(101̄0)-oriented AlN whose outermost Al atoms each carry one NH₂ and whose outermost N atoms each carry one H, surface N atom (bonded to 3 H and Al; donating an H bond to N, donating an H bond to S; 0.1 Å above the adsorbate-free surface's top heavy atom) beside reacted H2S (split into SH (with no bond to the surface) and H (on N)), surface coverage 1.08 nm⁻² by r2SCAN on r2SCAN+rVV10 geometries (remark: other products may be lower) → ground-state q_Bader(N) -1.53 e, Bader atomic charge q(N) in the core-hole final state, hole charge counted -1.40 e
amorphous mixed oxide of indium, gallium and zinc in the atomic proportions 1:3:6, O atom (bonded to 1 In, 1 Ga and 1 Zn; 3.29 Å from the defect) at an O vacancy (charge +2; the missing O was bonded to 1 In and 2 Zn; nearest metals In at 2.3 Å, Zn at 2.6 Å, Zn at 2.9 Å, Zn at 2.9 Å and Zn at 3.1 Å) by DFT (r2SCAN) (remark: such values missed their lab check; a learned potential made the glass) → ¹⁷O quadrupolar coupling constant C_Q 5.55 MHz, η (EFG) 0.58
a-Si₃N₄ surface bearing 4.3 NH₂ groups and 4.3 NH groups per nm², full inhibitor layer of methanethiol (bound by MeSH + NH2* → CH3S* + NH3), supercell area 1.16 nm², surface density 3.4 molecules per nm² by rev-vdW-DF2//r2SCAN+rVV10 (remark: r2SCAN+rVV10 missed its lab check on layers' densities and losses; one patch of a glass that a learned potential made; the slab has a lower form; this layer may not form) → mean ΔE_r per molecule -0.14 eV, reaction energy of re-inserting the least stable molecule into the layer -0.02 eV
amorphous mixed oxide of indium, gallium and zinc in the atomic proportions 1:4:1, O atom (neighbours Ga at 1.87 Å (which has 3 O), Zn at 2.14 Å (5 O), In at 2.21 Å (5 O), In at 2.32 Å (5 O); 2.86 Å from the defect) at an O vacancy (charge +1; the missing O was bonded to 2 Ga and 1 Zn; nearest metals Ga at 1.8 Å, Ga at 1.9 Å, Zn at 2.2 Å, Zn at 3.6 Å and Zn at 3.7 Å) by LAK on r2SCAN geometries (remark: not checked against measurements; a learned potential made the glass; this form is never the stable one in HSE06) → oxygen-17 isotropic hyperfine coupling (HFC) -39.0 MHz, ¹⁷O hyperfine tensor eigenvalue closest to zero -28.2 MHz, ¹⁷O hyperfine principal value (intermediate in magnitude) -28.5 MHz, ¹⁷O HFC tensor principal value of greatest magnitude -60.3 MHz
tungsten disilicide (WSi₂) (I4/mmm), substrate-free layer, 2.97 nm thick, parallel to the (101) plane, slab of 30 atomic planes cleaved to leave Si 0.99 Å above the underlying W plane on each face, conduction along [010] at 300 K by RPBE on rescaled r2SCAN geometries (remark: not checked against measurements) → ballistic electrical conductance per unit transverse length 10.5 G₀/nm, ballistic conductance per unit cross-sectional area 0.270 ×10¹⁵ S/m², ballistic G/A as a fraction of the bulk value 2.06, relative conductivity σ/σ_bulk (constant-τ approximation, same τ for both) 1.27
amorphous SiO₂ with 4.1 OH/nm², reaction O-H* + Ru(acac)2(CO)2 → O-Ru(acac)(CO)2* + Hacac (Ru(acac)2(CO)2 = bis(acetylacetonato)dicarbonylruthenium) at a full inhibitor layer of (dimethylamino)trimethylsilane (bound by SiMe3(NMe2) + H* → SiC3H9* + C2H7N; 2.8 per nm²), less one molecule per cell,, A = 1.45 nm², P = 10 Pa by transition-state theory on ωB97M-V//r2SCAN+rVV10 (remark: not checked against measurements; crowded by its periodic images; from a constrained structure, not a true saddle; one patch of a glass that a learned potential made; the slab has a lower form; the top may be a constrained point on the way into the layer; with estimated vibrations) → log10(net TOF / s⁻¹) at 150 °C, without competing reactions -11.1, log10(net TOF / s⁻¹) at 250 °C, without competing reactions -9.7, log10(net TOF / s⁻¹) at 350 °C, without competing reactions -8.8
an N vacancy near the interface of Al2O3 on Al0.25Ga0.75N(0001), 1.5 Å into the Al0.25Ga0.75N from interface 1, the Ga face, (0001), of Al0.25Ga0.75N against Al2O3, at a site bonded to 1 Al + 3 Ga, Fermi level at the VBM of Al0.25Ga0.75N, against N2 molecules by DFT (r2SCAN) (remark: one site in one model; the defect moves or rebonds away from this site; not converged with the cell's size; not checked against measurements) → formation energy (q = +3) -0.99 eV, formation energy (q = +2) 0.02 eV
amorphous form of InGaZnO₄, H atom (neighbours Ga at 1.55 Å (which has 3 O); nearest O at 2.58 and 2.61 Å) at an O vacancy holding one H (charge -1; as H on metal; the missing O was bonded to 1 In, 1 Ga and 2 Zn; nearest metals Ga at 2.0 Å, In at 2.1 Å, Zn at 2.3 Å, Zn at 2.4 Å and In at 3.6 Å) by DFT (r2SCAN) (remark: such values missed their lab check, which had only other elements; a learned potential made the glass; it may ionize in a larger cell; metals trap two of the electrons, and in HSE06 such forms are almost never as stable as charge +1) → ²H quadrupole coupling constant C_Q 0.075 MHz, η (EFG) 0.14
Cu(100) surface alloy with 25 at.% Zn in the outermost layer by RPBE (remark: the added element's arrangement is assumed) → WF 4.21 eV
electron-impact ion-pair formation from gas-phase RuCl₃(NH₂) producing RuCl₃⁻ and NH₂⁺ by PBE0-D3(BJ)//ωB97X-D3(BJ) (remark: not checked against measurements) → thermochemical threshold E_th(0 K) 9.90 eV
gaseous RuCp(dmpd), name: (cyclopentadienyl)(2,4-dimethylpentadienyl)ruthenium by ωB97X-D3(BJ) → ZPE correction 6.761 eV
a-InGaO (In:Ga = 1:1), In atom (with a share of the trapped electrons; neighbours O at 2.09, 2.19, 2.29 and 2.38 Å; nearest metal In at 2.87 Å; 1.55 Å from the defect) at an O vacancy (charge 0; the missing O was bonded to 2 In and 1 Ga; nearest metals In at 1.6 Å, In at 1.8 Å, Ga at 2.2 Å, Ga at 3.6 Å and Ga at 3.7 Å) by LAK on r2SCAN geometries (remark: such values missed their lab check, which had only other elements; a learned potential made the glass) → ¹¹⁵In NMR quadrupolar coupling parameter C_Q -279 MHz, η (EFG) 0.42
Rh(111): SiH₃OC(CH₃)(CHC(CH₃)(O))* -> SiH₂OC(CH₃)(CHC(CH₃)(O))* + H* by optB88-vdW//rev-vdW-DF2 (remark: the same calculation in rev-vdW-DF2 missed its lab check; a lower, chelated state may have been missed; the path may rise further; the barrier may be far too high, as the path may not begin at the reactant's lowest pose; it probably has a faster way to split; only an estimate, as no saddle converged; a reactant or product has no intact minimum; further bonds break past the saddle) → barrier height from the adsorbed reactant to the transition state 0.91 eV
gaseous SbH2(NEtMe), name: (ethylmethylamido)dihydridoantimony by ωB97M-V without VV10//ωB97X-D3(BJ) (remark: not checked against measurements) → mean static electronic polarizability volume α′ 13.5 Å3
gas-phase dissociative electron attachment e⁻ + AsMe2Ph → AsMe2 + Ph⁻ by PBE0-D3(BJ)//ωB97X-D3(BJ) (remark: not checked against measurements) → thermochemical threshold E_th(0 K) 2.22 eV
aqueous cleavage of the Si-P bond of SiH2(OH)-PH2 (a cluster model of phosphorus-doped silicon) by water, 3 additional explicit water molecules, pure water, direct pathway without an adduct, not the lowest path found by r2SCAN-D4/SMD//B3LYP-D4 (remark: this method missed its lab check; rough, as a constrained structure stands in for a saddle) → maximum Gibbs energy rise from the reactants or any minimum to a later transition state at 25 °C 87.0 kJ/mol